First-principles data

Cu2O3 in Cmmm
functional: DFT-r2SCAN
states at the Fermi level: 0.22 per eV per atom